First-principles data

r²SCAN+rVV10 gives the reaction S-S + HCl → S-Cl + H-S of one molecule with one S-S bond in non-crystalline GeS2 (at one 2.06 Å bond picked for a low product, with the attacked S bonded to 1 S and 1 Ge, and the leaving S to 1 S and 1 Ge at an angle of 114° to the bond, with the molecule beside it, before it reacts) (remark: a learned potential made the glass) a partial charge of the attacked sulfur from Bader analysis of -0.29 e, a Bader charge q(S) of the leaving atom of -0.30 e, a partial charge (Bader) on the molecule's Cl of -0.37 e and a net atomic charge of the transferred H from Bader analysis of 0.32 e.